{"formula": "cubic In₂O₃", "case": "iridium substituting for indium (IrIn), charge +1, spin 1/2, on the In site with 6 O at a mean 2.18 Å, about Ci symmetry, nucleus: In with 6 O at 2.13 to 2.24 Å, 3.35 Å from the atom with the most spin, mean of 2 alike", "xc": "PBEsol on HSE06 geometries", "quadrupole coupling eQVzz/h of ¹¹⁵In [MHz]": 132, "net spin on the atom (in its Voronoi cell) [electrons]": -0.001}